r²SCAN+rVV10 predicts that the (100) surface of SiSe (silicon monoselenide) in Pnma, #62 has an E_vac − E_VBM of 4.3 eV. r²SCAN, from the optical spectrum gives Pt5Cu2Sn in P4/mmm, #123 a plasma frequency of the conduction electrons of 5.01 eV.